compound; case; method; remark; result
initially bare amorphous Al2O3 surface at an adsorbed HF coverage of 0.9 nm⁻²; 1.11 nm^2 surface supercell; r2SCAN+rVV10; "a rebuilt layer, which a real surface needn't reach; from a provisional projection; one patch of a glass that a learned potential made"; "mean ICOHP of the intact back bonds to Al before the modification (surface O bonded to 1 H of the added atoms) -7.38 eV; mean ICOHP of the intact back bonds to Al after the modification (surface O bonded to 1 H of the added atoms) -5.23 eV"
interstitial H near the interface of amorphous HfO2 on amorphous In3GaZn2O8; 3.6 Å into the amorphous In3GaZn2O8 from interface 2, bonded to 1 O at charge +1, bonded to 1 Ga + 1 In at charge -1; HSE; one site in one model; "net spin moment (charge state +1) 0.00 μB; length of the H atom's shortest bond, to O (charge state +1) 0.969 Å; intrinsic atomic orbital (IAO) charge of the H atom (charge state +1) 0.38 e"
the reaction Ta(NH3)Br2* → TaBr2* + NH3* on N-terminated ε-TaN(10-11); -; optB88-vdW//rev-vdW-DF2; the same calculation in rev-vdW-DF2 missed its lab check; activation barrier from the adsorbed reactant 0.58 eV
amorphous oxide of In and Zn in the atomic ratio 5:1; "O atom (bonded to 3 In; to 4 In without the defect; 3.75 Å from the defect) at interstitial H (charge +1; as a hydroxyl; nearest metals Zn at 2.6 Å, In at 2.7 Å, Zn at 2.8 Å, In at 2.9 Å and In at 3.2 Å)"; LAK on r2SCAN geometries; "such values missed their lab check; a learned potential made the glass"; quadrupole coupling C_Q of ¹⁷O 3.84 MHz
interstitial O in amorphous In-Ga oxide (In:Ga = 1:2); at a site where it rests at charge 0 as a peroxide ion, with O bonded to Ga at 1.91 Å, Ga at 1.94 Å, and O bonded to Ga at 1.99 Å, Ga at 2.03 Å, Fermi level at the conduction band minimum, against ½O2; DD-PBE0; "a learned potential made the glass; not checked against measurements, and a related check on crystals missed; a single hole may be bound too weakly; one site in one model"; formation energy (charge -1) 0.10 eV
Si(110):H, one H on each top Si atom, after substituting F for 4.8 H per nm²; removal of one surface atom as SiF4(g), 1.25 nm^2 surface supercell; rev-vdW-DF2//r2SCAN+rVV10; "not checked against measurements; an upper bound"; removal energy (at the easiest site found, with any ligands taken from the surface) 4.17 eV
unsupported 6-cation-layer slab model of the rutile (P42/mnm) SnO2 (101) surface; F substituted for O at 2 F per O, 1 O replaced per 27 Å² on each face; r2SCAN+rVV10; not checked against measurements; "effective coordination number in cation layer 1 (counted from the surface, mean of both faces) 5.3; effective coordination number in cation layer 2 (counted from the surface, mean of both faces) 6.0; effective coordination number in cation layer 3 (counted from the surface, mean of both faces) 6.0"
Er-doped wurtzite GaN with Er on 4.17% of cation sites; zero external stress, random alloy modelled by one Ga46Er2N48 SQS; GGA-PBEsol; "the same calculation in HSE06 missed its lab check; 4f levels left out"; computed band gap (counting any defect levels) 1.92 eV
Si-C bond oxidation by H2O2(aq) (low-k organosilicate, cluster model Si(OH)3-CH3); 3 additional explicit water molecules, 1 M etchant, stepwise oxidation; PBE0-D3(BJ)/SMD//B3LYP-D4; "this method missed its lab check; the change with temperature is unreliable"; log10 of the Eyring rate per bond in s⁻¹ (80 °C, 1 mol/L of etchant) -12.3
bare amorphous InGaZnO4; "C atom (bonded to H, 2 C and Hf; one of 5 alike) of intact adsorbed HfCp(NMe2)3, coverage 0.86 per nm²"; HSE06 ΔSCF on r2SCAN+rVV10 geometries; "its lab check passed, but had no case like this; one small patch, and a learned potential made the glass"; core-level C 1s binding energy (from the vacuum level of the adsorbate-free surface, calibrated to one measured line) 290.92 eV
aqueous equilibrium [Au(H2O)2]⁺ + C2O4²⁻ ⇌ [Au(C2O4)(H2O)]⁻ + H2O; ligand, in any protonation state: oxalate; DLPNO-CCSD(T)/CBS//B3LYP-D4 plus ωB97M-V/SMD solvation with no outer waters; "the same calculation in ωB97M-V/SMD missed its lab check; the method's mean absolute error on like measurements is 9.5 log units"; log10 of the binding constant at 25 °C 12.1
Rh(C2H5)F* → RhF* + C2H5* on Al/Rh-terminated RhAl(110); -; r2SCAN+rVV10//rev-vdW-DF2; "the same calculation in rev-vdW-DF2 missed its lab check; further bonds break past the saddle"; activation barrier from the adsorbed reactant 0.91 eV